crystal; space group; case; functional; remark; result
rhombohedral ordered LiTa0.5Nb0.5O3; No. 146; -; N12-SX; -; "calculated widest DOS gap near the Fermi level E_F 5.264 eV; calculated highest occupied to lowest unoccupied eigenvalue gap 5.264 eV"
Na2Ga2GeSe6; Fdd2; -; DFT-HSE06; -; "calculated widest DOS gap near the Fermi level E_F 2.827 eV; calculated highest occupied to lowest unoccupied eigenvalue gap 2.827 eV"
kesterite-type Cu2ZnGeTe4; -; -; DFT-r2SCAN; -; "calculated widest DOS gap near the Fermi level E_F 0.325 eV; calculated highest occupied to lowest unoccupied eigenvalue gap 0.042 eV"
trigonal CsNaPbF6; No. 149; neutral native F interstitial, 27-atom simulation cell; AM05; doubtful; calculated widest DOS gap near the Fermi level E_F 3.818 eV